ordered Cd0.4Hg0.4Zn0.2S (space group Cm, monoclinic) | Stillinger-Weber (force field) | Hill-averaged shear modulus GH: 28.61 GPa | Young's modulus E in the Hill approximation: 74.94 GPa | Hill-averaged Poisson ratio: 0.310 | speed of sound (longitudinal, polycrystalline): 4.184 km/s | vt (polycrystal): 2.197 km/s | Debye temperature from elastic wave velocities: 254.1 K
TiSiO4 (0 1 0) (space group Cmmm, orthorhombic), film 9.4 angstroms in thickness | rigid-ion Morse (force field) | surface energy: 1.78 J/m^2
RuZn4 (1 1 0) (space group I4/m, tetragonal), film 17.7 angstroms in thickness | BLYP | N(E) within ~0.2 eV of EF: 0.379 states/eV per atom
TaTiMo2Al12 (space group I4/mmm, tetragonal), Ta_Mo[0] center, vs. pure elements, 32 atoms/cell | rev-vdW-DF2 (remark: doubtful: it includes the strain energy of another functional's geometry) | formation energy E_f: -0.19 eV
Hf2SnN4 (space group Cmcm, orthorhombic) | PBEsol | hole effective mass mh* harmonically averaged over directions: 0.429 m₀ | ω_max(Γ) of the simulation cell: 695.0 cm-1
Mn3Co2Pt2Ni5 (space group Pm), neutral Co-on-Mn antisite (next to 4 Co, 4 Ni and 4 Pt), 24-atom cell | PBEsol | N(E) within ~0.4 eV of EF: 1.219 states/eV per atom | spin polarization P close to the Fermi level: -2.47 % | net spin magnetization integrated over the cell: 29.95 Bohr magnetons | max. atomic spin moment ms: 3.090 Bohr magnetons
Na2LiSc6Nb3N12 (space group Fmm2, orthorhombic) | PBEsol | formation energy: -1.46 eV atom⁻¹
VWN2 (space group P3m1, trigonal), Mn_V center (site 3 of 3), substitution level 1/12 | PBEsol | N(E) within ~0.4 eV of EF: 0.432 states/eV per atom | spin polarization P close to the Fermi level: 3.17 % | net spin magnetization integrated over the cell: 2.196 Bohr magnetons | max. atomic spin moment ms: 2.323 Bohr magnetons
LuVO4 (space group C2/c, monoclinic), Te_V center, substitution level 1/4 | RS-DDH | calculated gap between the highest occupied and lowest unoccupied levels: 1.966 eV | net spin magnetization integrated over the cell: 1 Bohr magnetons | max. atomic spin moment ms: 0.216 Bohr magnetons
La2AuGe, (110) film, about 10 Å thick (on the ordered crystal's own axes) | PBEsol | lattice parameter a: 5.254 Å | cell parameter along the b axis: 7.431 Å | average nearest-neighbor distance ⟨dNN⟩: 3.073 Å | thickness between the outermost atoms: 8.015 Å
Y3Zn2Ga4 (space group C2/m, monoclinic), Ta_Y center (site 2 of 2), substitution level 1/9 | PBEsol | ΔE_sub: 2.10 eV
ordered Hf0.5Zr0.5SnS4, thin (100)-oriented layer, roughly 12 angstroms thick | optB88-vdW | VBM depth below vacuum: 6.26 eV
Ba2Pt4Ga3Sb (space group C222, orthorhombic) | SCAN+rVV10 | N(E) within ~0.4 eV of EF: 0.392 states/eV per atom
KSnBr3 (space group Cmcm), (100) surface, 4.3 Å film | HLE16 | electron affinity χ: 3.51 eV
ordered Sn2Mg0.5Zn0.5O3 (space group Pm, monoclinic) | HSE06 | volume per atom: 19.6 A^3/atom
wurtzite InAs, Ga_In center, substitution level 1/18 | PBEsol | ΔE_sub: -0.12 eV
α-OsP4 (0 1 0), film 18.7 angstroms in thickness | HISS | electron affinity χ: 4.79 eV
Sc2Au3In (space group P-3m1, trigonal), V_Sc[0] center (next to 8 Au and 6 In), vs. pure elements, 36 atoms/cell | r2SCAN+SOC (remark: doubtful: it includes the strain energy of another functional's geometry) | formation energy E_f: 2.65 eV
Cs2CeCl6 (0001) (space group P-3m1, trigonal), film 12.0 angstroms in thickness | N12-SX | calculated band gap: 4.06 eV
MoTe2, Cr_Mo center in a sheet, substitution level 1/12 | HSE06 | electron affinity χ: 3.83 eV
BaPb3, thin (0001)-oriented layer, roughly 14 angstroms thick | HSE06 | calculated band gap: 0.00 eV
ordered Ge1.5Si1.5C (space group Pmm2, orthorhombic), V_Si[0] center (site 1 of 3), 32-atom supercell | TM | N(E) within ~0.4 eV of EF: 0.119 states/eV per atom
Nb5Se4 (space group I4/m), S substituting for Se, 1 in 12 | LDA (remark: doubtful: it includes the strain energy of another functional's geometry) | ΔE_sub: -0.99 eV
NbSn3S8 (space group P3m1, trigonal), Br_S center (site 3 of 8), substitution level 1/24 | r2SCAN+D3(BJ) (remark: doubtful: the cells may differ in a second way, such as a distortion that only some of them made, so their differences needn't come from the stated change) | ΔE_sub: 0.32 eV
Ba3Mg4Zn4 (space group I-42m, tetragonal), V_Zn[0] center, 33-atom supercell | PBEsol | N(E) within ~0.4 eV of EF: 0.810 states/eV per atom
Mo2N (space group Pmmn), (100) surface, 4.3 Å film | PBEsol | N(E) within ~0.2 eV of EF: 0.578 states/eV per atom
LaYMo2O8 (space group I-4m2, tetragonal) | PBEsol+SOC | N(E) within ~0.4 eV of EF: 0.529 states/eV per atom | max. atomic spin moment ms: 0.716 Bohr magnetons | maximum on-site orbital magnetic moment (absolute value): 0.095 Bohr magnetons
PtAu2 (space group P-3m1, trigonal), C_i[0] center, 27-atom supercell | rMS-RPBEl | N(E) within ~0.4 eV of EF: 0.427 states/eV per atom
AgSn2Bi (space group Cmcm), (001) surface, 4.3 Å film | PBEsol | vacuum work function: 4.46 eV
Ra2Si (space group Fm-3m, cubic), Ge_Si center, substitution level 1/8 | PET-MAD-S 1.6+D3(BJ) (machine-learned potential) | ΔE_sub: -0.66 eV
BaIn2Te4 (space group P4/nbm), (101) surface, 5.4 Å film | HSE06 | surface energy: 0.20 J/m^2
MnZrS3 (1 0 0) (space group P21/m, monoclinic), film 13.9 angstroms in thickness | optB86b-vdW (remark: doubtful: it includes the strain energy of another functional's geometry) | surface energy: 0.99 J/m^2